At the PBE0-D3(BJ)//ωB97X-D3(BJ) level, the CH₃CHF + CH₃ dissociation channel of the isolated CH₃CHFCH₃ molecule (parent molecule: 2-fluoropropane) (remark: not checked against measurements) shows a bond dissociation energy at 0 K of 3.74 eV.